With DFT-r2SCAN, we obtain for the (001) weberite-type Pr3NbO7 surface (terminated by Pr2O3 over 2 O and, on the other side, terminated by 2 O over PrNb) a mean surface energy γ of 1.24 J/m2, an E − E_VBM of occupied surface states of 0.49 eV and a directionally averaged mean tensile surface stress f of -0.8 N/m.
With r2SCAN+rVV10, we obtain for the (11-1) Cu2Al2Te3S surface (space group C2) (terminated by Al over Te and, on the other side, terminated by CuAlTeS over Cu) a mean surface energy γ of 0.54 J/m2, an energy of the lowest unoccupied surface state below the CBM of 0.34 eV and a directionally averaged mean tensile surface stress f of 0.5 N/m.